Simulation summary

r2SCAN on HSE06 geometries predicts that silver on the hafnium site in HfZrO₄ [Pc] (polar orthorhombic phase, Hf and Zr in alternate (001) planes, charge 0, spin 1/2, about C1 symmetry, nucleus: Zr with 7 O at 2.09 to 2.26 Å, 2.09 Å from the atom with the most spin) (remark: hardly checked against measurements for such a metal; the isotropic part is numerically unsure by about 3 MHz; the isotropic part lacks core polarization; in a test radical the isotropic part was over 25% off the all-electron value) has an isotropic ⁹¹Zr hyperfine coupling a of 8.38 MHz.

DD-PBE0 on HSE06 geometries gives strontium on the zirconium site neighboring tantalum on the zirconium site in monoclinic ZrO₂ [P2₁/c] (charge 0, spin 1/2, about C1 symmetry, nucleus: Zr with 7 O at 2.03 to 2.47 Å, 2.04 Å from the atom with the most spin) (remark: this charge is never the stable one; the isotropic part is numerically unsure by about 3 MHz; the isotropic part lacks core polarization) an isotropic ⁹¹Zr hyperfine coupling a of 13.6 MHz.